Computed values

formula  space group  functional  distance to the next valence band of its spin [eV]
RaCuSi₂O₆  I4/mmm, #139  r²SCAN  0.73
PbTc(PO₄)₂  C2/m, #12  r²SCAN  0.18
CoZrSbO₆  P4₂nm, #102  r2SCAN+U  0.28
NiSb(PO₄)₂  P2₁/m, #11  r2SCAN+U  0.19